Calculated properties

crystal	symmetry	system	theory	result
La2Ru2Al3	C2/m	99Ru Mössbauer spectrum	r²SCAN	isomer shift against Ru metal (Ru) -0.12 mm/s; quadrupole coupling (Ru) 0.97 mm/s; field gradient Vzz (Ru) 12.5 ×10²¹ V/m²; field gradient's asymmetry (Ru) 0.98
CrRh5As	P4/mmm	-	r²SCAN	mean Bader basin volume (Cr) 9.6 Å³; mean Bader basin volume (Rh) 15.5 Å³; mean Bader basin volume (As) 13.6 Å³
Li7USe6	R3	-	HSE	calculated least direct gap 2.35 eV
Sr2AuSi	Amm2	-	r²SCAN	field gradient Vzz (Si) 2.30 ×10²¹ V/m²; field gradient's asymmetry (Si) 0.99